First-principles data

## Li3Fe2V3O8 (P-1)
r²SCANh results
r²SCANh bandgap Eg: 1.22 eV
minimum direct gap minus fundamental gap from r2SCANh: 0.00 eV